First-principles data

An O atom (bonded to 1 In and 2 Ga; 3.73 Å from the defect) at an O vacancy (charge 0; the missing O was bonded to 1 In and 2 Zn; nearest metals Zn at 1.6 Å, In at 1.8 Å, Zn at 2.1 Å, Zn at 3.8 Å and In at 4.0 Å) in InGaZnO4 in a low-density amorphous state at 5.24 g/cm³ was studied in DFT (r2SCAN) (remark: such values missed their lab check; a learned potential made the glass), where its NQCC C_Q for ¹⁷O equals 6.01 MHz and its EFG asymmetry parameter η equals 0.20.